{"compound": "orthorhombic Ba4Y2Cu5PdO14", "space_group": "Pmmm", "method": "r2SCAN+U", "electric field gradient Vzz at Y [×10²¹ V/m²]": -1.71, "asymmetry parameter of the electric field gradient at Y": 0.95}